Ti2SnO6 (space group P-31m)
functional: r2SCAN meta-GGA
total magnetic moment per atom: 0.00 μ_B/atom